DFT results

monoclinic Sn<sub>3</sub>HfSe<sub>4</sub>S<sub>4</sub> (space group Cm, #8), m/n superlattice, m = 2, n = 2
functional: r2SCAN+rVV10
remark: doubtful
density of states N(E) averaged over approximately E<sub>F</sub> ± 0.4 eV: 0.084 states/eV per atom

Al2MnNi (space group P4/mmm)
functional: PW91
density of states N(E) averaged over approximately E<sub>F</sub> ± 0.4 eV: 0.483 states/eV per atom
spin polarization near E<sub>F</sub>: -19.78 %
maximum local spin moment: 2.237 Bohr magnetons

rhombohedral WTaN (space group R-3m, #166), m/n superlattice, m = 2, n = 2
functional: LDA
density of states N(E) averaged over approximately E<sub>F</sub> ± 0.4 eV: 0.487 states/eV per atom

Zr2CSe MAX phase (space group P63/mmc)
functional: PBEsol
density of states N(E) averaged over approximately E<sub>F</sub> ± 0.4 eV: 0.229 states/eV per atom

rhombohedral GaInMn<sub>6</sub>C<sub>2</sub> (space group R-3m, #166), m/n superlattice, m = 2, n = 2
functional: PBEsol
density of states N(E) averaged over approximately E<sub>F</sub> ± 0.4 eV: 0.917 states/eV per atom
spin polarization near E<sub>F</sub>: -28.84 %
maximum local spin moment: 1.483 Bohr magnetons

orthorhombic AlTi<sub>2</sub>Sb (space group Pmmm, #47)
functional: PBE
density of states N(E) averaged over approximately E<sub>F</sub> ± 0.4 eV: 0.794 states/eV per atom

hexagonal Ta<sub>2</sub>CN (space group P-6m2, #187), m/n superlattice, m = 1, n = 1
functional: RPBE
density of states N(E) averaged over approximately E<sub>F</sub> ± 0.4 eV: 0.509 states/eV per atom

orthorhombic TiZrN (space group Pmn2<sub>1</sub>, #31)
functional: revPBE
density of states N(E) averaged over approximately E<sub>F</sub> ± 0.4 eV: 0.541 states/eV per atom

monoclinic Mo<sub>2</sub>NbTaS<sub>8</sub> (space group Pm, #6), m/n superlattice, m = 2, n = 2
functional: LDA
density of states N(E) averaged over approximately E<sub>F</sub> ± 0.4 eV: 0.526 states/eV per atom

NiPdGe2 (space group Pmn21), 2 + 2 superlattice
functional: vdW-DF-cx
density of states N(E) averaged over approximately E<sub>F</sub> ± 0.4 eV: 0.313 states/eV per atom

monoclinic Mo<sub>2</sub>NbTi (space group C2/m, #12)
functional: r2SCAN+SOC
density of states N(E) averaged over approximately E<sub>F</sub> ± 0.4 eV: 0.996 states/eV per atom

hexagonal Zn<sub>2</sub>La (space group P6/mmm, #191)
functional: r2SCAN
density of states N(E) averaged over approximately E<sub>F</sub> ± 0.4 eV: 0.916 states/eV per atom

tetragonal InLi<sub>2</sub>As (space group P4/mmm, #123)
functional: PBEsol
density of states N(E) averaged over approximately E<sub>F</sub> ± 0.4 eV: 0.305 states/eV per atom

tetragonal ZnPdTiHf (space group P4/mmm, #123), m/n superlattice, m = 2, n = 2
functional: PBEsol
density of states N(E) averaged over approximately E<sub>F</sub> ± 0.4 eV: 0.946 states/eV per atom

fcc Ag
functional: PW91
remark: doubtful
density of states N(E) averaged over approximately E<sub>F</sub> ± 0.4 eV: 0.272 states/eV per atom

ZrTi (space group P-3m1), 4 + 4 superlattice
functional: PBEsol
density of states N(E) averaged over approximately E<sub>F</sub> ± 0.4 eV: 1.224 states/eV per atom